First-principles data

When PdGa4 (Ccce) is calculated with MACE-MPA-0 (machine-learned potential), the lowest zone-center optical phonon frequency (negative if imaginary) is -44.42 1/cm. We ran PBEsol on NiAs-type PtBi and found that its bulk elastic modulus is 123 GPa. When Au2AgSn (P4/mmm) is calculated with HSE06, the V/N is 19.3 Å³ per atom. We ran r2SCAN on NiCd8 (I4/mmm) and found that its V/N is 19.8 Å³ per atom.